Simulation summary

Formula & System & Method & Remark & Result \\
\hline
near-interfacial V_O in an amorphous La$_2$O$_3$/HfO$_2$ bilayer, both layers amorphous & 1.3 Å from interface 1 in a-HfO$_2$, coordinated by 3 Hf and 1 La & DFT-r2SCAN & one site in one model; the glass itself may hold the carrier; not converged with the cell's size; the same calculation in HSE06 missed its lab check & E(0/-2) − E$_V$, with E$_V$ of amorphous La$_2$O$_3$ 3.50 eV \\
interstitial H near the interface of amorphous La2O3 on amorphous SiO2 & 1.6 Å into the amorphous La2O3 from interface 1, bonded to 1 La + 1 O at charge +1, bonded to 3 La at charge -1 & DFT-HSE06 & one site in one model; not converged with the cell's size; its depth differs with its charge; this method missed its lab check & E(+1/-1) − E$_V$, with E$_V$ of amorphous La$_2$O$_3$ 3.33 eV; E$_{CBM}$(a-La$_2$O$_3$) − ε(+1/-1) 1.39 eV; E(+1/-1) − E$_V$, with E$_V$ of amorphous SiO$_2$ 5.41 eV; E$_{CBM}$(a-SiO$_2$) − ε(+1/-1) 2.06 eV \\